crystal, space group, functional, remark, energy of mixing from Rb and Na in the Im-3m structure [meV/atom]
NaRb, "Pm-3m, #221", optB88-vdW, doubtful, -23.57